harmonic transition-state theory on rev-vdW-DF2 run on reaction Rh(hfac)(CO)2* + O* → Rh(CO)2* + CF3C(O)2CHC(CF3)O* on Rh(211), hfac: hexafluoroacetylacetonate (remark: this method missed its lab check on barriers; the path may rise further; the barrier may be too low, as DFT didn't follow the whole path; a much lower path may exist; only an estimate, as no saddle converged) finished: base-10 logarithm of the per-site forward rate constant in s⁻¹ at 200 °C and unit coverages = -1.9, base-10 logarithm of the per-site forward rate constant in s⁻¹ at 300 °C and unit coverages = 0.6, base-10 logarithm of the per-site forward rate constant in s⁻¹ at 400 °C and unit coverages = 2.3, log10 k_b (s⁻¹ per site, unit coverages) at 300 °C = 5.6
harmonic transition-state theory on RPBE//rev-vdW-DF2 run on reaction AlH(acac)* → Al(acac)* + H* on Al-terminated θ-CuAl2(001), acac: acetylacetonate (remark: the surface itself rearranges) finished: log10(k_1/s⁻¹), forward step, T = 200 °C = 2.2, log10(k_1/s⁻¹), forward step, T = 300 °C = 4.2, log10(k_1/s⁻¹), forward step, T = 400 °C = 5.6, log10 k_b (s⁻¹ per site, unit coverages) at 300 °C = 10.0
DFT (r2SCAN) run on a-InGaZnO₄, O atom (bonded to 1 In, 1 Ga and 2 Zn; 3.00 Å from the defect) at an O vacancy holding one H (charge +1; as H on metal; the missing O was bonded to 1 In, 1 Ga and 1 Zn; nearest metals Ga at 2.0 Å, In at 2.3 Å, Zn at 2.5 Å, Ga at 2.8 Å and Ga at 3.2 Å) (remark: not checked against measurements; a learned potential made the glass; without the cell's charged background, about 0.2 eV higher per unit of positive charge; with the core hole its sign may differ) finished: initial-state O 1s binding energy relative to the average for oxygen in the defect-free film = 0.42 eV, initial-state chemical shift of the O 1s XPS binding energy from the same atom's defect-free value = 0.29 eV
HSE06-D3(BJ)//r²SCAN+rVV10 with a ωB97M-V cluster correction run on Si(111), with one H on each top Si atom, etch step (*Si)SiCl3 + H2O(g) → *SiH + SiCl3(OH)(g) (H2O breaking the last Si-Si back bond), 1.15 nm² cell (remark: r2SCAN+rVV10 missed its lab check on barriers) finished: E_a (from the adsorbed state) = 1.92 eV, transition-state energy relative to the separated reactants = 1.74 eV, reverse barrier height measured from the adsorbed product state = 2.66 eV, overall activation energy (maximum energy rise from any state to any later state, desorption included) = 1.92 eV
ωB97M-V//ωB97X-D3(BJ) run on gas-phase ion-pair formation e⁻ + SnMe3(NH2) → SnMe2(NH2)⁺ + CH3⁻ + e⁻ (remark: not checked against measurements) finished: thermochemical onset at 0 K = 9.00 eV
LAK run on TaNi₂Te₂ (Pnma, orthorhombic), r2SCAN-optimized geometry with lattice parameters b < a < c (remark: without dispersion, so weakly bound layers or chains may lie too far apart) finished: ballistic-limit conductance per cross-sectional area, current crossing the (111) plane = 0.403 ×10¹⁵ S/m²
RPBE//rev-vdW-DF2 run on Mo(CH2CHCH2)Cp(CO)2 adsorbed on Mo(110) (remark: the same calculation in rev-vdW-DF2 missed its lab check on binding energies) finished: ΔG of adsorption at 200 °C and a pressure of 10 Pa, harmonic adsorbate model = -0.87 eV, ΔG of adsorption at 300 °C and a pressure of 10 Pa, harmonic adsorbate model = -0.53 eV, ΔG of adsorption at 400 °C and a pressure of 10 Pa, harmonic adsorbate model = -0.19 eV
DFT (PBEsol) run on amorphous SiO₂ with a surface OH density of 4.1 nm⁻², band of the antisymmetric Si-O stretch of OH bonded to Si (mixed with the bend of OH bonded to Si; motion of the slab's own bonds; one mode per cell) at the reacting site before the step O-H* + SiMe3Cl → O-SiMe3* + HCl, cell area 1.5 nm² (remark: not checked against measurements; one small patch, and a learned potential made the glass) finished: surface-normal component of the infrared intensity per cell = 22 km/mol